DFT results

crystal & case & method & remark & O 1s binding energy shift in the initial-state approximation, relative to the O mean in the pristine film [eV] & O 1s BE shift (initial state only, same atom, defective minus pristine) [eV] \\
\hline
amorphous InGaZnO4 (cooled at 270 K/ps) & O atom (bonded to 3 In and 1 Ga; 2.60 Å from the defect) at interstitial H (charge -1; as H on metal; nearest metals Ga at 1.7 Å, Ga at 1.8 Å, Ga at 2.5 Å, In at 2.8 Å and Ga at 3.2 Å) & r2SCAN & not checked against measurements; a learned potential made the glass; usually not the lowest form at this charge; includes a lasting rearrangement of the glass; without the cell's charged background, about 0.2 eV higher per unit of positive charge; with the core hole its sign may differ & 0.45 & 0.08 \\